DFT results

Crystal & System & Theory & Remark & Result \\
\hline
α-quartz silica & C–H complex (C$_{Si}$–H$_{i}$), spin state with total moment 1 μB for defect charge 0 and 0 μB for defect charge -1, metastable form of the defect at charge 0 & HSE06 & one charge is never the lowest (negative U); such values missed their lab check & emission FWHM at 0 K for hole capture in charge state -1 0.63 eV \\
monoclinic hafnium oxide & Ca–Nb complex (Ca$_{Hf}$–Nb$_{Hf}$), charge 0, spin 1/2, about C1 symmetry, nucleus: Hf with 7 O at 2.04 to 2.25 Å, 3.79 Å from the atom with the most spin & HSE06 & this charge is never the stable one; the isotropic part lacks core polarization & ¹⁷⁷Hf Fermi contact hyperfine interaction -3.02 MHz; ¹⁷⁷Hf anisotropic hyperfine parameter b (A∥ = a + 2b) 0.05 MHz \\